## MnPBr (space group #29), non-spin-polarized
LDA results
total energy relative to the ferromagnetically initialized calculation: 183.0 meV per Mn atom

## manganese telluride (MnTe) (space group #225), ferromagnetic (111) sheets with alternating magnetization
TPSS results
remark: doubtful: it includes the strain energy of another functional's geometry
total energy relative to the ferromagnetically initialized calculation: -120.2 meV per Mn atom

## Na2Mn2PAs (space group P4mm), spins alternating (001) planes
r2SCAN results
remark: doubtful: it includes the strain energy of another functional's geometry
total energy relative to the ferromagnetically initialized calculation: 2.25 meV per Mn atom

## potassium manganese oxide (K₆MnO₄) (space group #186), ferromagnetic (0001) sheets with alternating magnetization
vdW-DF-C09 results
remark: doubtful: it includes the strain energy of another functional's geometry
total energy relative to the ferromagnetically initialized calculation: 3.39 meV per Mn atom